| crystal | system | method | remark | result |
|---|---|---|---|---|
| AlO* on Al-terminated RuAl(100) | - | optB88-vdW//rev-vdW-DF2 | the same calculation in rev-vdW-DF2 missed its lab check | energy of formation from Al(s), H₂O(g) and H₂(g) -1.46 eV |
| substitutional fluorine impurity (F_O) in amorphous In-Ga-Zn-O of composition In:Ga:Zn = 2:3:1 | average over sites, Fermi energy at the conduction band bottom, with respect to ½F₂ and ½O₂ | HISS | a learned potential made the glass; not checked against measurements; some of its traps are shallow in r2SCAN, and may ionise in a larger cell | defect formation energy E^f[X^q] for q = -1 0.50 eV |
| SiCl₂F adsorbed on Si-terminated IrSi(011) (axes b < a < c) | - | r2SCAN+rVV10//rev-vdW-DF2 | the same calculation in rev-vdW-DF2 missed its lab check; some starts fell apart, so it may be short-lived | E_f (vs. HF(g), SiH₄(g), HCl(g), H₂(g)) -4.72 eV |
| F on O's site in amorphous InGaZnO4 (cooled at 270 K/ps) | at an O site originally bonded to Ga at 1.87 Å, Zn at 2.03 Å, Zn at 2.05 Å, In at 2.26 Å, Fermi level at the conduction band minimum, against ½F2 and ½O2 | DD-PBE0 | a learned potential made the glass; not checked against measurements; one site in one model; includes a lasting rearrangement of the glass | defect formation energy E^f[X^q] for q = +1 -0.26 eV; defect formation energy E^f[X^q] for q = -1 -0.10 eV |